First-principles data

At the HSE06 with spin-orbit coupling where it matters, averaged at 300 K, over all directions level, Th₃AsN₃ (space group R3m) shows an average effective mass of holes with the HSE06 hybrid functional of 0.63 m_e.
According to DFT-r2SCAN, the (110) surface plane of ordered GaSb₀.₇₅As₀.₂₅ (space group P4̄3m) (remark: on (110), nearest to Ga) has an energy barrier for dissociating gaseous CH₄ on the surface (r²SCAN) of 1.083 eV and a DFT-r2SCAN transition-state energy for bond cleavage in CH₄ of 1.08 eV.
According to DFT-r2SCAN, the (100) surface plane of orthorhombic GaLaO₃ has a surface energy per unit area of 1.31 J m⁻².
At the DFT (LDA) level, ScB₄ (space group P4/mbm) shows a net spin moment of 0.00 Bohr magnetons per atom.
According to r²SCAN+rVV10, AlCu₅Pd₄ (space group P1̄) has an E_f of -0.31 eV/atom.
At the DFT-HSE06 level, langasite-type HfGa₅La₃O₁₄ shows a calculated electronic band gap of 5.58 eV.
According to DFT-PBEsol, In₃Zr₇N₂ (space group Cmmm) has a V/N of 18.5 Å³/atom.
At the r²SCAN+U level, W₁₂In₁₁BO₄₈ (space group Cmm2) shows a V/N of 12.0 Å³/atom.